When the transition state of the gas-phase protolysis Ni(CH2CHCH2)Cp + CH3C(O)OH → Ni(CH3C(O)O)Cp + CH3CHCH2 (singlet path) is calculated with ωB97X-D3(BJ) (remark: spin-contaminated), the r(Ni–C) for the bond being broken is 2.04 Å, the MBO of the breaking Ni–C bond is 0.86, the r(H–O) for the bond being broken is 1.22 Å, the MBO of the breaking H–O bond is 0.44, the forming Ni–O bond length is 1.97 Å and the Mayer bond order of the incipient Ni···O bond is 0.44.
When the transition state of the gas-phase ligand exchange Ni(CH2CHCH2)2 + SiH3N(CH3)2 → Ni(CH2CHCH2)(N(CH3)2) + SiH3CH2CHCH2 (singlet path, step 2 of 2) is calculated with ωB97X-V, the r(Ni–C) of the scissile bond is 3.41 Å, the bond order (Mayer) of the Ni–C bond broken on going from reactants to products is 0.05, the r(Si–N) of the scissile bond is 3.60 Å, the bond order (Mayer) of the Si–N bond broken on going from reactants to products is 0.03, the Ni–N distance (bond formed in the reaction) is 1.76 Å and the MBO of the Ni–N bond that forms in the reaction is 0.89.